Crystal	Method	Remark	Result
Al(CH3CH(CH2)CH3)2Cl adsorbate on the Al-terminated ZrAl3(110) surface (D0₂₃ structure)	rev-vdW-DF2	some starts fell apart, so it may be short-lived	zero-point energy change on adsorption -0.01 eV; net Bader charge on the adsorbate -1.02 e; work function change on adsorption (one adsorbate per 2.45 nm²) -0.07 eV; highest harmonic wavenumber of the adsorbate 3002 cm-1
Al(CH3)3/Rh(100) adsorption system	rev-vdW-DF2	-	zero-point energy change on adsorption 0.03 eV; net Bader charge on the adsorbate 0.95 e; work function change on adsorption (one adsorbate per 1.16 nm²) -0.95 eV; highest harmonic wavenumber of the adsorbate 3037 cm-1
AlCl2I adsorbate on Al/Cu-terminated η2-CuAl(001) slab (axes b < c < a)	rev-vdW-DF2	-	zero-point energy change on adsorption 0.01 eV; net Bader charge on the adsorbate -0.48 e; work function change on adsorption (one adsorbate per 1.23 nm²) 0.64 eV; highest harmonic wavenumber of the adsorbate 384 cm-1
cyclo[CH2CH2CH2CH2CH2]* on Sc/Si-terminated ScSi (010) (cell axes c < a < b)	rev-vdW-DF2	-	zero-point energy change on adsorption 0.01 eV; net Bader charge on the adsorbate -0.15 e; work function change on adsorption (one adsorbate per 1.16 nm²) -0.35 eV; highest harmonic wavenumber of the adsorbate 3000 cm-1